DFT results

compound  symmetry  theory  mean first-shell distance at the Bi site [Å]
Bi4SeSTe4  Pm  HSE06+D3  3.053
Bi6S2Te7  C2/m, #12  r²SCAN+D3(BJ)  3.073
Bi7PS12  Pm, #6  HSE06+D3  2.741
Hf2Ta3Bi4  Cm  r2SCAN  3.116